Computed values

According to r2SCAN+rVV10, Cu₂InBSe₄ (space group I-4) has a bulk modulus of 79 GPa.
According to r2SCAN, BaPtAs2 (space group Cmcm) has a bulk modulus of 54 GPa.